First-principles data

With r²SCAN+rVV10, we obtain for CsNdCdTe$_3$ [Cmcm] (remark: 4f levels left out) a theoretical band gap of 1.76 eV.

Calculations on the MgNiIn$_4$(150) surface [Cmcm] (without spin polarization) with r²SCAN+rVV10 yield an E$_{surf}$ of 0.81 J m-2.